CsPdScCl6 (P312, #149) / r²SCAN+rVV10 shifted to the HSE06 gap / photon energy at which the direct absorption coefficient reaches 1 μm⁻¹ 3.51 eV / calculated excess of the optical onset over the energy gap 0.87 eV / photon energy at which the direct absorption coefficient reaches 10 μm⁻¹ 3.64 eV / α at 589 nm (direct transitions only) 0.00 per μm / η_max of an ideal 0.5 μm thick solar cell (direct transitions only) 0.9 %